Within BEEF-vdW, a neutral vacant S site (Va$_\text{S}$) (next to 3 Cd and 1 Mg) in tetragonal MgCd$_6$ZnS$_8$ in P-42m (pure-element reservoirs, 32-atom supercell) is found to have a defect formation energy of 2.77 eV. A neutral Mg-on-In antisite defect (Mg$_\text{In}$) (4-fold site) in rhombohedral MgSnIn$_4$Se$_8$ in R3m (pure-element reservoirs, 28-atom supercell) was studied in DFT-PBEsol, where its defect formation energy equals -1.56 eV. A neutral Pt-on-Rh antisite defect (Pt$_\text{Rh}$) in tetragonal Rh$_2$Pt$_3$ in I4/mmm (45-atom supercell, Rh-rich conditions) was studied in r²SCAN+SOC, where its defect formation energy equals 0.10 eV. A neutral Pd-on-Au antisite in PdAuIn4 in P4/mmm (24-atom cell, from the pure elements) was studied in DFT-HSE06 (remark: doubtful: it includes the strain energy of another functional's geometry), where its defect formation energy equals -0.86 eV. A neutral Ge-on-Si antisite defect (Ge$_\text{Si}$) (next to 4 Ge) in rhombohedral SiGe in R3 (32-atom supercell, Ge-rich conditions) was studied in r²SCAN+rVV10, where its defect formation energy equals 0.33 eV. A neutral vanadium-on-In antisite defect (site 2 of 2) in rhombohedral VIn$_2$AlO$_6$ in R3 (pure-element reservoirs, 40-atom supercell) was studied in DFT-HSE06, where its defect formation energy equals -2.72 eV. A neutral Si-on-Tc antisite in TcSi in P213 (32-atom cell, Tc-rich) was studied in PET-MAD-S 1.6 (machine-learned potential), where its defect formation energy equals 2.45 eV. A neutral native Te interstitial (Te$_\text{i}$) in monoclinic Hf$_3$PTe$_3$ in P2$_1$/m (pure-element reservoirs, 28-atom supercell) was studied in PET-MAD-S 1.6 (machine-learned potential), where its defect formation energy equals 3.46 eV. A neutral native Sn interstitial (Sn$_\text{i}$) in monoclinic ZrTaSn$_2$S$_8$ in P2/m (pure-element reservoirs, 24-atom supercell) was studied in DFT-r2SCAN (remark: doubtful: it includes the strain energy of another functional's geometry), where its defect formation energy equals 1.65 eV. A neutral vacant Rh site (Va$_\text{Rh}$) (14-fold site) in tetragonal Rh$_3$CuAl$_2$ in P4/mmm (pure-element reservoirs, 24-atom supercell) was studied in DFT-HSE06 (remark: doubtful: it includes the strain energy of another functional's geometry), where its defect formation energy equals 2.46 eV. A neutral vacant P site (Va$_\text{P}$) (next to 3 Al and 1 Ga) in triclinic GaAl$_2$N$_2$P in P1 (pure-element reservoirs, 24-atom supercell) was studied in DFT-HSE06 (remark: doubtful: it includes the strain energy of another functional's geometry), where its defect formation energy equals 2.39 eV. A neutral vacant B site (Va$_\text{B}$) in tetragonal ScIrCoB$_2$ in I-4m2 (pure-element reservoirs, 25-atom supercell) was studied in DFT-HSE06 (remark: doubtful: it includes the strain energy of another functional's geometry), where its defect formation energy equals 2.68 eV.